| compound | space group | system | functional | remark | result |
|---|---|---|---|---|---|
| TaW3Mo2N6 | P3m1 | +0.8% biaxial strain in the (0001) plane | PBEsol | - | density of states within about 0.4 eV of the Fermi energy 0.496 states/eV per atom; E_strained − E_unstrained 2.679 meV/atom; average of the two in-plane principal stresses (tension taken as positive) 5.410 GPa |
| Hf3NbO8 | Amm2 | - | PBE | - | density of states within about 0.4 eV of the Fermi energy 0.310 states/eV per atom |
| Ta5Pt3Si8 | Pm | +1.5% biaxial strain in the (001) plane | r2SCAN | - | density of states within about 0.4 eV of the Fermi energy 0.386 states/eV per atom; E_strained − E_unstrained 4.590 meV/atom; average of the two in-plane principal stresses (tension taken as positive) 3.061 GPa |
| Ti2WMoS8 | P3m1 | - | GFN1-xTB (tight binding) | doubtful: it relaxed to a cell whose proportions differ from the given one's by over 8% | density of states within about 0.4 eV of the Fermi energy 0.385 states/eV per atom |
| Ge2BiSb3Se8 | Cm | - | LDA | - | density of states within about 0.4 eV of the Fermi energy 0.352 states/eV per atom |
| TiNb3Cu6Al2 | P-3m1 | - | PBEsol | - | density of states within about 0.4 eV of the Fermi energy 0.718 states/eV per atom |
| TiMo2PtS8 | P3m1 | -1% biaxial strain in the (0001) plane | optB88-vdW | - | density of states within about 0.4 eV of the Fermi energy 0.312 states/eV per atom |
| Ti4CrMoN6 | C2/m | +3.6% uniaxial strain along [100] | PBE | - | density of states within about 0.4 eV of the Fermi energy 0.454 states/eV per atom; spin polarisation of the electronic states near the Fermi level 4.39 %; max. atomic spin moment m_s 2.247 Bohr magnetons |